| formula | space group | method | result |
|---|---|---|---|
| orthorhombic W3BP2 | #63 | DFT-PBE | cell volume per atom 13.3 A^3/atom |
| cubic MgZrRu6B | #216 | DFT-r2SCAN | ΔHf -0.10 eV/atom |